Simulation summary

According to DFT-PBEsol, NbTaC$_{2}$ (space group No. 123) has a formation energy of -0.7 eV per atom.

At the DFT-PBE level, Mn$_{2}$Na$_{2}$AsSb (space group No. 99) (uniaxial strain ε = +2.4% along [110]) shows a magnetic moment of 0.0 μB per atom.